Calculated properties

Hg2Zr5N4 [R-3m] by a learned potential, on slabs that it relaxed and DFT didn't -> average surface energy of the equilibrium crystal shape from slabs relaxed with a machine-learned potential rather than DFT 1.58 J/m2, fractional contribution of the dominant facet family to the Wulff surface area, using MLFF-relaxed rather than DFT-relaxed slabs 36 %, equilibrium crystal shape (ECS) flatness (slabs relaxed by ML potential, not DFT) 1.57, elongation of the Wulff polyhedron based on surface slabs relaxed by a machine-learned force field instead of DFT 1, Wulff shape sphericity (MLIP-relaxed slabs, no DFT relaxation) 0.86
PbEuTe2 [P4/mmm], face: (0 0 1) by a learned potential, on slabs that it relaxed and DFT didn't -> average surface energy of the equilibrium crystal shape from slabs relaxed with a machine-learned potential rather than DFT 0.38 J/m2, fractional contribution of the dominant facet family to the Wulff surface area, using MLFF-relaxed rather than DFT-relaxed slabs 65 %, equilibrium crystal shape (ECS) flatness (slabs relaxed by ML potential, not DFT) 1, elongation of the Wulff polyhedron based on surface slabs relaxed by a machine-learned force field instead of DFT 1.05, Wulff shape sphericity (MLIP-relaxed slabs, no DFT relaxation) 0.82, proportion of the equilibrium habit covered by {001} faces, based on MLP-relaxed slabs without DFT re-relaxation 31 %
1T-Li2NiO2, face: (0 0 1) by a learned potential, on slabs that it relaxed and DFT didn't -> average surface energy of the equilibrium crystal shape from slabs relaxed with a machine-learned potential rather than DFT 0.81 J/m2, fractional contribution of the dominant facet family to the Wulff surface area, using MLFF-relaxed rather than DFT-relaxed slabs 60 %, equilibrium crystal shape (ECS) flatness (slabs relaxed by ML potential, not DFT) 1.74, elongation of the Wulff polyhedron based on surface slabs relaxed by a machine-learned force field instead of DFT 1, Wulff shape sphericity (MLIP-relaxed slabs, no DFT relaxation) 0.81, proportion of the equilibrium habit covered by {001} faces, based on MLP-relaxed slabs without DFT re-relaxation 38 %
BaGdSb [I4/mmm], face: (0 0 1) by a learned potential, on slabs that it relaxed and DFT didn't -> average surface energy of the equilibrium crystal shape from slabs relaxed with a machine-learned potential rather than DFT 0.56 J/m2, fractional contribution of the dominant facet family to the Wulff surface area, using MLFF-relaxed rather than DFT-relaxed slabs 47 %, equilibrium crystal shape (ECS) flatness (slabs relaxed by ML potential, not DFT) 2.04, elongation of the Wulff polyhedron based on surface slabs relaxed by a machine-learned force field instead of DFT 1, Wulff shape sphericity (MLIP-relaxed slabs, no DFT relaxation) 0.84, proportion of the equilibrium habit covered by {001} faces, based on MLP-relaxed slabs without DFT re-relaxation 47 %
Y2CuP2I [R3m] by a learned potential, on slabs that it relaxed and DFT didn't -> average surface energy of the equilibrium crystal shape from slabs relaxed with a machine-learned potential rather than DFT 0.40 J/m2, fractional contribution of the dominant facet family to the Wulff surface area, using MLFF-relaxed rather than DFT-relaxed slabs 67 %, equilibrium crystal shape (ECS) flatness (slabs relaxed by ML potential, not DFT) 4.57, elongation of the Wulff polyhedron based on surface slabs relaxed by a machine-learned force field instead of DFT 1, Wulff shape sphericity (MLIP-relaxed slabs, no DFT relaxation) 0.61
CsZr2As3 [P-3m1], face: (0 0 1) by a learned potential, on slabs that it relaxed and DFT didn't -> average surface energy of the equilibrium crystal shape from slabs relaxed with a machine-learned potential rather than DFT 0.65 J/m2, fractional contribution of the dominant facet family to the Wulff surface area, using MLFF-relaxed rather than DFT-relaxed slabs 33 %, equilibrium crystal shape (ECS) flatness (slabs relaxed by ML potential, not DFT) 1.36, elongation of the Wulff polyhedron based on surface slabs relaxed by a machine-learned force field instead of DFT 1, Wulff shape sphericity (MLIP-relaxed slabs, no DFT relaxation) 0.89, proportion of the equilibrium habit covered by {001} faces, based on MLP-relaxed slabs without DFT re-relaxation 27 %
SrZnOSe [P6_3mc], face: (1 1 6) by a learned potential, on slabs that it relaxed and DFT didn't -> average surface energy of the equilibrium crystal shape from slabs relaxed with a machine-learned potential rather than DFT 0.76 J/m2, fractional contribution of the dominant facet family to the Wulff surface area, using MLFF-relaxed rather than DFT-relaxed slabs 65 %, equilibrium crystal shape (ECS) flatness (slabs relaxed by ML potential, not DFT) 1, elongation of the Wulff polyhedron based on surface slabs relaxed by a machine-learned force field instead of DFT 1.93, Wulff shape sphericity (MLIP-relaxed slabs, no DFT relaxation) 0.88, proportion of the equilibrium habit covered by {116} faces, based on MLP-relaxed slabs without DFT re-relaxation 35 %
BaGa2H2 [P-3m1], face: (0 0 1) by a learned potential, on slabs that it relaxed and DFT didn't -> average surface energy of the equilibrium crystal shape from slabs relaxed with a machine-learned potential rather than DFT 0.90 J/m2, fractional contribution of the dominant facet family to the Wulff surface area, using MLFF-relaxed rather than DFT-relaxed slabs 31 %, equilibrium crystal shape (ECS) flatness (slabs relaxed by ML potential, not DFT) 1.19, elongation of the Wulff polyhedron based on surface slabs relaxed by a machine-learned force field instead of DFT 1, Wulff shape sphericity (MLIP-relaxed slabs, no DFT relaxation) 0.94, proportion of the equilibrium habit covered by {001} faces, based on MLP-relaxed slabs without DFT re-relaxation 5 %
LaTeF [P4/nmm] by a learned potential, on slabs that it relaxed and DFT didn't -> average surface energy of the equilibrium crystal shape from slabs relaxed with a machine-learned potential rather than DFT 0.60 J/m2, fractional contribution of the dominant facet family to the Wulff surface area, using MLFF-relaxed rather than DFT-relaxed slabs 48 %, equilibrium crystal shape (ECS) flatness (slabs relaxed by ML potential, not DFT) 1.59, elongation of the Wulff polyhedron based on surface slabs relaxed by a machine-learned force field instead of DFT 1, Wulff shape sphericity (MLIP-relaxed slabs, no DFT relaxation) 0.88
Zr2SnH3 [P-3m1] by a learned potential, on slabs that it relaxed and DFT didn't -> average surface energy of the equilibrium crystal shape from slabs relaxed with a machine-learned potential rather than DFT 1.17 J/m2, fractional contribution of the dominant facet family to the Wulff surface area, using MLFF-relaxed rather than DFT-relaxed slabs 38 %, equilibrium crystal shape (ECS) flatness (slabs relaxed by ML potential, not DFT) 1.5, elongation of the Wulff polyhedron based on surface slabs relaxed by a machine-learned force field instead of DFT 1, Wulff shape sphericity (MLIP-relaxed slabs, no DFT relaxation) 0.87
YCuOS [R-3m] by a learned potential, on slabs that it relaxed and DFT didn't -> average surface energy of the equilibrium crystal shape from slabs relaxed with a machine-learned potential rather than DFT 0.71 J/m2, fractional contribution of the dominant facet family to the Wulff surface area, using MLFF-relaxed rather than DFT-relaxed slabs 72 %, equilibrium crystal shape (ECS) flatness (slabs relaxed by ML potential, not DFT) 1.23, elongation of the Wulff polyhedron based on surface slabs relaxed by a machine-learned force field instead of DFT 1, Wulff shape sphericity (MLIP-relaxed slabs, no DFT relaxation) 0.84
SrCuSF [P4/nmm] by a learned potential, on slabs that it relaxed and DFT didn't -> average surface energy of the equilibrium crystal shape from slabs relaxed with a machine-learned potential rather than DFT 0.68 J/m2, fractional contribution of the dominant facet family to the Wulff surface area, using MLFF-relaxed rather than DFT-relaxed slabs 83 %, equilibrium crystal shape (ECS) flatness (slabs relaxed by ML potential, not DFT) 1.17, elongation of the Wulff polyhedron based on surface slabs relaxed by a machine-learned force field instead of DFT 1, Wulff shape sphericity (MLIP-relaxed slabs, no DFT relaxation) 0.89
KEuO2 [R-3m] by a learned potential, on slabs that it relaxed and DFT didn't -> average surface energy of the equilibrium crystal shape from slabs relaxed with a machine-learned potential rather than DFT 0.67 J/m2, fractional contribution of the dominant facet family to the Wulff surface area, using MLFF-relaxed rather than DFT-relaxed slabs 87 %, equilibrium crystal shape (ECS) flatness (slabs relaxed by ML potential, not DFT) 1.07, elongation of the Wulff polyhedron based on surface slabs relaxed by a machine-learned force field instead of DFT 1, Wulff shape sphericity (MLIP-relaxed slabs, no DFT relaxation) 0.84
CaNdNi2 [R3m] by a learned potential, on slabs that it relaxed and DFT didn't -> average surface energy of the equilibrium crystal shape from slabs relaxed with a machine-learned potential rather than DFT 0.79 J/m2, fractional contribution of the dominant facet family to the Wulff surface area, using MLFF-relaxed rather than DFT-relaxed slabs 48 %, equilibrium crystal shape (ECS) flatness (slabs relaxed by ML potential, not DFT) 2.33, elongation of the Wulff polyhedron based on surface slabs relaxed by a machine-learned force field instead of DFT 1, Wulff shape sphericity (MLIP-relaxed slabs, no DFT relaxation) 0.84
CaMgGa2C6 [P6mm] by a learned potential, on slabs that it relaxed and DFT didn't -> average surface energy of the equilibrium crystal shape from slabs relaxed with a machine-learned potential rather than DFT 0.88 J/m2, fractional contribution of the dominant facet family to the Wulff surface area, using MLFF-relaxed rather than DFT-relaxed slabs 62 %, equilibrium crystal shape (ECS) flatness (slabs relaxed by ML potential, not DFT) 4.16, elongation of the Wulff polyhedron based on surface slabs relaxed by a machine-learned force field instead of DFT 1, Wulff shape sphericity (MLIP-relaxed slabs, no DFT relaxation) 0.68
Eu2SF2 [P-3m1] by a learned potential, on slabs that it relaxed and DFT didn't -> average surface energy of the equilibrium crystal shape from slabs relaxed with a machine-learned potential rather than DFT 0.49 J/m2, fractional contribution of the dominant facet family to the Wulff surface area, using MLFF-relaxed rather than DFT-relaxed slabs 82 %, equilibrium crystal shape (ECS) flatness (slabs relaxed by ML potential, not DFT) 1.1, elongation of the Wulff polyhedron based on surface slabs relaxed by a machine-learned force field instead of DFT 1, Wulff shape sphericity (MLIP-relaxed slabs, no DFT relaxation) 0.84
Ca2ErCu3 [Amm2], face: (0 0 1) by a learned potential, on slabs that it relaxed and DFT didn't -> average surface energy of the equilibrium crystal shape from slabs relaxed with a machine-learned potential rather than DFT 0.76 J/m2, fractional contribution of the dominant facet family to the Wulff surface area, using MLFF-relaxed rather than DFT-relaxed slabs 34 %, equilibrium crystal shape (ECS) flatness (slabs relaxed by ML potential, not DFT) 1.48, elongation of the Wulff polyhedron based on surface slabs relaxed by a machine-learned force field instead of DFT 1.04, Wulff shape sphericity (MLIP-relaxed slabs, no DFT relaxation) 0.92, proportion of the equilibrium habit covered by {001} faces, based on MLP-relaxed slabs without DFT re-relaxation 34 %
Ba2H3I [P-3m1], face: (0 0 1) by a learned potential, on slabs that it relaxed and DFT didn't -> average surface energy of the equilibrium crystal shape from slabs relaxed with a machine-learned potential rather than DFT 0.44 J/m2, fractional contribution of the dominant facet family to the Wulff surface area, using MLFF-relaxed rather than DFT-relaxed slabs 65 %, equilibrium crystal shape (ECS) flatness (slabs relaxed by ML potential, not DFT) 1, elongation of the Wulff polyhedron based on surface slabs relaxed by a machine-learned force field instead of DFT 1.08, Wulff shape sphericity (MLIP-relaxed slabs, no DFT relaxation) 0.89, proportion of the equilibrium habit covered by {001} faces, based on MLP-relaxed slabs without DFT re-relaxation 13 %
TlCaF3 [R3c] by a learned potential, on slabs that it relaxed and DFT didn't -> average surface energy of the equilibrium crystal shape from slabs relaxed with a machine-learned potential rather than DFT 0.43 J/m2, fractional contribution of the dominant facet family to the Wulff surface area, using MLFF-relaxed rather than DFT-relaxed slabs 93 %, equilibrium crystal shape (ECS) flatness (slabs relaxed by ML potential, not DFT) 1, elongation of the Wulff polyhedron based on surface slabs relaxed by a machine-learned force field instead of DFT 1, Wulff shape sphericity (MLIP-relaxed slabs, no DFT relaxation) 0.83
RbNdTi2O6 [P4/mmm] by a learned potential, on slabs that it relaxed and DFT didn't -> average surface energy of the equilibrium crystal shape from slabs relaxed with a machine-learned potential rather than DFT 0.61 J/m2, fractional contribution of the dominant facet family to the Wulff surface area, using MLFF-relaxed rather than DFT-relaxed slabs 42 %, equilibrium crystal shape (ECS) flatness (slabs relaxed by ML potential, not DFT) 2.31, elongation of the Wulff polyhedron based on surface slabs relaxed by a machine-learned force field instead of DFT 1, Wulff shape sphericity (MLIP-relaxed slabs, no DFT relaxation) 0.82
LaYSiCl [P3m1], face: (0 0 1) by a learned potential, on slabs that it relaxed and DFT didn't -> average surface energy of the equilibrium crystal shape from slabs relaxed with a machine-learned potential rather than DFT 0.69 J/m2, fractional contribution of the dominant facet family to the Wulff surface area, using MLFF-relaxed rather than DFT-relaxed slabs 31 %, equilibrium crystal shape (ECS) flatness (slabs relaxed by ML potential, not DFT) 1.66, elongation of the Wulff polyhedron based on surface slabs relaxed by a machine-learned force field instead of DFT 1, Wulff shape sphericity (MLIP-relaxed slabs, no DFT relaxation) 0.87, proportion of the equilibrium habit covered by {001} faces, based on MLP-relaxed slabs without DFT re-relaxation 31 %
CaCd2Sb2 [P-3m1], face: (0 0 1) by a learned potential, on slabs that it relaxed and DFT didn't -> average surface energy of the equilibrium crystal shape from slabs relaxed with a machine-learned potential rather than DFT 0.49 J/m2, fractional contribution of the dominant facet family to the Wulff surface area, using MLFF-relaxed rather than DFT-relaxed slabs 85 %, equilibrium crystal shape (ECS) flatness (slabs relaxed by ML potential, not DFT) 1, elongation of the Wulff polyhedron based on surface slabs relaxed by a machine-learned force field instead of DFT 1, Wulff shape sphericity (MLIP-relaxed slabs, no DFT relaxation) 0.85, proportion of the equilibrium habit covered by {001} faces, based on MLP-relaxed slabs without DFT re-relaxation 14 %
GdMnSi [P4/nmm] by a learned potential, on slabs that it relaxed and DFT didn't -> average surface energy of the equilibrium crystal shape from slabs relaxed with a machine-learned potential rather than DFT 1.42 J/m2, fractional contribution of the dominant facet family to the Wulff surface area, using MLFF-relaxed rather than DFT-relaxed slabs 32 %, equilibrium crystal shape (ECS) flatness (slabs relaxed by ML potential, not DFT) 1.46, elongation of the Wulff polyhedron based on surface slabs relaxed by a machine-learned force field instead of DFT 1, Wulff shape sphericity (MLIP-relaxed slabs, no DFT relaxation) 0.91
BaZn2F6 [C2/m] by a learned potential, on slabs that it relaxed and DFT didn't -> average surface energy of the equilibrium crystal shape from slabs relaxed with a machine-learned potential rather than DFT 0.43 J/m2, fractional contribution of the dominant facet family to the Wulff surface area, using MLFF-relaxed rather than DFT-relaxed slabs 45 %, equilibrium crystal shape (ECS) flatness (slabs relaxed by ML potential, not DFT) 1.03, elongation of the Wulff polyhedron based on surface slabs relaxed by a machine-learned force field instead of DFT 1.63, Wulff shape sphericity (MLIP-relaxed slabs, no DFT relaxation) 0.87
Ba2Pt2BCl2 [I4/mmm] by a learned potential, on slabs that it relaxed and DFT didn't -> average surface energy of the equilibrium crystal shape from slabs relaxed with a machine-learned potential rather than DFT 0.52 J/m2, fractional contribution of the dominant facet family to the Wulff surface area, using MLFF-relaxed rather than DFT-relaxed slabs 55 %, equilibrium crystal shape (ECS) flatness (slabs relaxed by ML potential, not DFT) 2.97, elongation of the Wulff polyhedron based on surface slabs relaxed by a machine-learned force field instead of DFT 1, Wulff shape sphericity (MLIP-relaxed slabs, no DFT relaxation) 0.78
Lu2O2Te [P-3m1] by a learned potential, on slabs that it relaxed and DFT didn't -> average surface energy of the equilibrium crystal shape from slabs relaxed with a machine-learned potential rather than DFT 0.66 J/m2, fractional contribution of the dominant facet family to the Wulff surface area, using MLFF-relaxed rather than DFT-relaxed slabs 90 %, equilibrium crystal shape (ECS) flatness (slabs relaxed by ML potential, not DFT) 1, elongation of the Wulff polyhedron based on surface slabs relaxed by a machine-learned force field instead of DFT 1.4, Wulff shape sphericity (MLIP-relaxed slabs, no DFT relaxation) 0.81
LiNdO2 [Pnma] by a learned potential, on slabs that it relaxed and DFT didn't -> average surface energy of the equilibrium crystal shape from slabs relaxed with a machine-learned potential rather than DFT 1.14 J/m2, fractional contribution of the dominant facet family to the Wulff surface area, using MLFF-relaxed rather than DFT-relaxed slabs 23 %, equilibrium crystal shape (ECS) flatness (slabs relaxed by ML potential, not DFT) 1.12, elongation of the Wulff polyhedron based on surface slabs relaxed by a machine-learned force field instead of DFT 1.15, Wulff shape sphericity (MLIP-relaxed slabs, no DFT relaxation) 0.95
PbPtS2 [P4bm] by a learned potential, on slabs that it relaxed and DFT didn't -> average surface energy of the equilibrium crystal shape from slabs relaxed with a machine-learned potential rather than DFT 0.59 J/m2, fractional contribution of the dominant facet family to the Wulff surface area, using MLFF-relaxed rather than DFT-relaxed slabs 66 %, equilibrium crystal shape (ECS) flatness (slabs relaxed by ML potential, not DFT) 1, elongation of the Wulff polyhedron based on surface slabs relaxed by a machine-learned force field instead of DFT 2.56, Wulff shape sphericity (MLIP-relaxed slabs, no DFT relaxation) 0.81
EuOs2P2 [I4/mmm], face: (0 0 1) by a learned potential, on slabs that it relaxed and DFT didn't -> average surface energy of the equilibrium crystal shape from slabs relaxed with a machine-learned potential rather than DFT 1.55 J/m2, fractional contribution of the dominant facet family to the Wulff surface area, using MLFF-relaxed rather than DFT-relaxed slabs 24 %, equilibrium crystal shape (ECS) flatness (slabs relaxed by ML potential, not DFT) 1.8, elongation of the Wulff polyhedron based on surface slabs relaxed by a machine-learned force field instead of DFT 1, Wulff shape sphericity (MLIP-relaxed slabs, no DFT relaxation) 0.91, proportion of the equilibrium habit covered by {001} faces, based on MLP-relaxed slabs without DFT re-relaxation 24 %
BaLaF5 [R-3m] by a learned potential, on slabs that it relaxed and DFT didn't -> average surface energy of the equilibrium crystal shape from slabs relaxed with a machine-learned potential rather than DFT 0.45 J/m2, fractional contribution of the dominant facet family to the Wulff surface area, using MLFF-relaxed rather than DFT-relaxed slabs 50 %, equilibrium crystal shape (ECS) flatness (slabs relaxed by ML potential, not DFT) 1.5, elongation of the Wulff polyhedron based on surface slabs relaxed by a machine-learned force field instead of DFT 1, Wulff shape sphericity (MLIP-relaxed slabs, no DFT relaxation) 0.83